1. Y11Zn4Al9 in Cmmm: r²SCAN volume 22.6 Å^3/atom